crystal & symmetry & system & method & remark & result \\
\hline
BiIn$_{2}$SbTe$_{6}$ & Cm, No. 8 & +4.5% shear strain between [100] and [010] & r2SCAN+D3(BJ)+SOC & doubtful: the k-mesh, or the interpolation on it, may be too coarse & density of states within about 0.2 eV of the Fermi energy 0.087 states/eV per atom \\
PtAu3 & P-6m2 & - & WC & - & density of states within about 0.2 eV of the Fermi energy 0.378 states/eV per atom; Fermi-surface average of v$_{F}$ 9.003 10⁵ m/s \\